Formula, Space group, Method, Remark, Formation energy [eV per atom]
Lu2TeS, "R3m, no. 160", PET-MAD-S 1.6 (machine-learned potential), -, -1.74
ZrV5O3, "P31m, no. 157", RPA@r2SCAN, -, -1.35
Mg2Pd, P-3m1, r2SCAN+rVV10, -, -0.47
CdBi2PbO6, "R3, no. 146", DFT-HSE06, -, -0.98
IrPd3In4, P4/mmm, DFT-r2SCAN, -, -0.46
W2Ru2CN, "Imm2, no. 44", mBEEF, doubtful: it includes the strain energy of another functional's geometry, 0.26
MgZrIn6, "P4/mmm, no. 123", DFT (LDA), -, -0.16
V2Os3, I4/mmm, PET-OMat-S (machine-learned potential), -, -0.10
ScPtPd2, "P4/mmm, no. 123", mBEEF, -, -1.01
WTaS3Se, "P3m1, no. 156", DFT (LDA), -, -0.87
Mg5ZnS2Se2Te2, P1, DFT-HSE06, -, -1.22
Sr2MgN6C6O6, "R-3, no. 148", DFT-PBEsol, -, -1.29
Cu2InGaS4, "I-4, no. 82", DFT (LDA), -, -0.65
Ti3TaNb2Mo3Al3, "Cmm2, no. 35", DFT-r2SCAN, -, -0.32
Mn4Rh4BiSb3, "P-43m, no. 215", DFT-PBEsol, -, -0.12
RuPtZnAl, F-43m, DFT-PBEsol, -, -0.61
Ag2HgSnS2Te2, "C2, no. 5", DFT-HSE06, -, -0.27
Sc2RuSn, "P4/mmm, no. 123", RPA@r2SCAN, doubtful: it includes the strain energy of another functional's geometry, -0.61
B7N6Sb, "R3m, no. 160", PET-OMat-S (machine-learned potential), -, -0.65
AuGaTe2, "P1, no. 1", HSE06+D3(BJ), -, -0.17
Al2STe2, "Imm2, no. 44", DFT (LDA), doubtful: it includes the strain energy of another functional's geometry, -0.59
TlPbGaH6, P3m1, DFT-HSE06, -, 0.31
Zr3In3Al2, "P-62m, no. 189", DFT-HSE06, -, -0.40
ZrVW, "Imma, no. 74", BEEF-vdW, doubtful: it includes the strain energy of another functional's geometry, -0.07